{"compound": "Y3Pd7P4", "space_group": "C2/m", "method": "r2SCAN meta-GGA", "mean interband ε2 from 800 to 2500 nm": 26}
{"compound": "La2NiCu3As4", "space_group": "P-4m2", "method": "r2SCAN meta-GGA", "mean interband ε2 from 800 to 2500 nm": 23}
{"compound": "B2 ZrPd", "method": "r2SCAN meta-GGA", "mean interband ε2 from 800 to 2500 nm": 25}
{"compound": "monoclinic La₂Ru₂Ge", "space_group": "C2/c", "method": "r2SCAN meta-GGA", "mean interband ε2 from 800 to 2500 nm": 39}
{"compound": "hexagonal CaMo₁₃P₉", "space_group": "P6̄m2", "method": "r2SCAN meta-GGA", "mean interband ε2 from 800 to 2500 nm": 50}
{"compound": "orthorhombic VGaAl", "space_group": "Cmmm", "method": "r2SCAN meta-GGA", "mean interband ε2 from 800 to 2500 nm": 34}
{"compound": "tetragonal YScZr₂Sb₂", "space_group": "I4mm", "method": "r2SCAN meta-GGA", "mean interband ε2 from 800 to 2500 nm": 27}
{"compound": "tetragonal MgAg₄Au₅", "space_group": "P4/mmm", "method": "r2SCAN meta-GGA", "mean interband ε2 from 800 to 2500 nm": 24}
{"compound": "TiNiC", "space_group": "P-62m", "method": "r2SCAN meta-GGA", "mean interband ε2 from 800 to 2500 nm": 35}
{"compound": "hexagonal Y₃Mg₃PtGe₂", "space_group": "P6̄2m", "method": "r2SCAN meta-GGA", "mean interband ε2 from 800 to 2500 nm": 23}
{"compound": "Sc2HfNi4Ge2Si2", "space_group": "Immm", "method": "r2SCAN meta-GGA", "mean interband ε2 from 800 to 2500 nm": 26}
{"compound": "tetragonal Hf₂Ni₂Sn", "space_group": "P4/mbm", "method": "r2SCAN meta-GGA", "mean interband ε2 from 800 to 2500 nm": 32}
{"compound": "TaBSe", "space_group": "R-3m", "method": "r2SCAN+rVV10", "mean interband ε2 from 800 to 2500 nm": 15}
{"compound": "hexagonal Zr₅Ge₄", "space_group": "P6₃/mcm", "method": "r2SCAN meta-GGA", "mean interband ε2 from 800 to 2500 nm": 25}
{"compound": "hexagonal Sc₂SbSe", "space_group": "P6̄m2", "method": "r2SCAN meta-GGA", "mean interband ε2 from 800 to 2500 nm": 8.6}
{"compound": "tetragonal CaSc₂Ga₉", "space_group": "P4/mmm", "method": "r2SCAN meta-GGA", "mean interband ε2 from 800 to 2500 nm": 43}